Computed values

Within r2SCAN meta-GGA, a neutral Mg vacancy (8-fold site) in Mg5Hg3 (P63/mcm) (32-atom cell) is found to have a mean outward displacement of first-shell atoms from the defect site of -0.088 Å and a max. displacement of host atoms of 0.160 Å. Within r2SCAN+D3(BJ), a neutral molybdenum-site vacancy (next to 3 S and 3 Te) in ordered MoS1.5Te0.5 (P3m1) (calculated in a cell of 24 atoms) is found to have a mean outward displacement of first-shell atoms from the defect site of -0.045 Å and a max. displacement of host atoms of 0.175 Å. Within GGA-PBEsol, a neutral lithium-site vacancy in NaLiNb2O6 (R3) (calculated in a cell of 40 atoms) is found to have a mean outward displacement of first-shell atoms from the defect site of 0.116 Å and a max. displacement of host atoms of 0.154 Å. Within r2SCAN meta-GGA, a neutral C vacancy in zinc-blende GeC (F-43m) (32-atom cell) is found to have a mean outward displacement of first-shell atoms from the defect site of -0.042 Å and a max. displacement of host atoms of 0.042 Å. Within PBE+D3(BJ), a neutral sulfur-site vacancy (next to 3 Ti) in ZrTiS2Se2 (P3m1) ((0001)-oriented, in-plane biaxial strain of -3%, supercell size 24 atoms) is found to have a mean outward displacement of first-shell atoms from the defect site of 0.186 Å and a max. displacement of host atoms of 0.187 Å. Within GGA-PBEsol, a neutral silver-site vacancy in Au3Ag (C2/m) (calculated in a cell of 36 atoms) is found to have a mean outward displacement of first-shell atoms from the defect site of -0.042 Å and a max. displacement of host atoms of 0.063 Å. Within DFT-LDA, a neutral indium-on-phosphorus antisite in In2Al2PAs3 (R3m) (calculated in a cell of 32 atoms) is found to have a mean outward displacement of first-shell atoms from the defect site of 0.156 Å and a max. displacement of host atoms of 0.287 Å. Within GGA-PBEsol, a neutral gallium-site vacancy in zinc blende GaN (F-43m) (calculated in a cell of 32 atoms) is found to have a mean outward displacement of first-shell atoms from the defect site of 0.182 Å and a max. displacement of host atoms of 0.182 Å. Within GGA-PBE, a neutral magnesium-site vacancy in Mg4AlNbO8 (I-4) (calculated in a cell of 28 atoms) is found to have a mean outward displacement of first-shell atoms from the defect site of 0.274 Å and a max. displacement of host atoms of 0.572 Å. Within rev-vdW-DF2, a neutral vacancy (site 1 of 2) in C (C2/m) (calculated in a cell of 36 atoms) is found to have a mean outward displacement of first-shell atoms from the defect site of 0.047 Å and a max. displacement of host atoms of 0.057 Å. A neutral Al-on-Ga antisite (site 2 of 2) in InGaAlN3 (P3m1) (36-atom cell) was studied in GGA-PBEsol, where its mean outward displacement of first-shell atoms from the defect site equals -0.045 Å and its max. displacement of host atoms equals 0.055 Å. A neutral titanium-site vacancy in ZrTiN (Pmn21) (calculated in a cell of 24 atoms) was studied in DFT-LDA, where its mean outward displacement of first-shell atoms from the defect site equals 0.075 Å and its max. displacement of host atoms equals 0.148 Å. A neutral Cu vacancy in RuCuAl4 (R-3m) (24-atom cell) was studied in GGA-PBE, where its mean outward displacement of first-shell atoms from the defect site equals -0.013 Å and its max. displacement of host atoms equals 0.018 Å. A neutral Nb-on-S antisite (next to 2 Mo and 1 W) in NbW2MoS8 (Pmm2) (24-atom cell) was studied in r2SCAN+D3(BJ), where its mean outward displacement of first-shell atoms from the defect site equals -0.155 Å and its max. displacement of host atoms equals 0.239 Å. Within r2SCAN+D3(BJ), a neutral Se vacancy (site 3 of 4) in WSSe (Pm) (24-atom cell) is found to have a mean outward displacement of first-shell atoms from the defect site of -0.073 Å and a max. displacement of host atoms of 0.092 Å. A neutral oxygen-site vacancy in TiO2-II (calculated in a cell of 24 atoms) was studied in r2SCAN meta-GGA, where its mean outward displacement of first-shell atoms from the defect site equals 0.081 Å and its max. displacement of host atoms equals 0.234 Å. A neutral yttrium-site vacancy in D019 YAl3 (P63/mmc) (calculated in a cell of 24 atoms) was studied in r2SCAN meta-GGA, where its mean outward displacement of first-shell atoms from the defect site equals -0.151 Å and its max. displacement of host atoms equals 0.258 Å. Within PBE+D3(BJ), a neutral molybdenum-site vacancy in WMoS2Se2 (P-6m2) (calculated in a cell of 24 atoms) is found to have a mean outward displacement of first-shell atoms from the defect site of 0.015 Å and a max. displacement of host atoms of 0.046 Å. Within GGA-PBEsol, a neutral nitrogen-on-carbon antisite in Cs2LiIrC6N6 (Fm-3m) (calculated in a cell of 32 atoms) (remark: doubtful: the cell's symmetry or starting geometry may have kept it from a lower structure) is found to have a mean outward displacement of first-shell atoms from the defect site of 0.038 Å and a max. displacement of host atoms of 0.190 Å. Within GGA-PBEsol, a neutral Zn-on-Ge antisite in Ru2ZnGe (P4/mmm) (32-atom cell) is found to have a mean outward displacement of first-shell atoms from the defect site of 0.043 Å and a max. displacement of host atoms of 0.051 Å. Within r2SCAN meta-GGA, a neutral Se-on-S antisite (next to 1 Cd and 3 Hg) in Cd4Hg2S3Se3 (P3m1) (36-atom cell) is found to have a mean outward displacement of first-shell atoms from the defect site of 0.085 Å and a max. displacement of host atoms of 0.100 Å. Within r2SCAN meta-GGA, a neutral molybdenum-site vacancy (site 1 of 2) in MoSiC2 (P3m1) (calculated in a cell of 32 atoms) is found to have a mean outward displacement of first-shell atoms from the defect site of 0.049 Å and a max. displacement of host atoms of 0.115 Å. A neutral zirconium-site vacancy in AlB2-type ZrB2 (calculated in a cell of 24 atoms) was studied in r2SCAN meta-GGA, where its mean outward displacement of first-shell atoms from the defect site equals -0.003 Å and its max. displacement of host atoms equals 0.018 Å. Within DFT-LDA, a neutral tin-on-germanium antisite in SnGe2SiO8 (C2/m) (calculated in a cell of 36 atoms) is found to have a mean outward displacement of first-shell atoms from the defect site of 0.115 Å and a max. displacement of host atoms of 0.139 Å.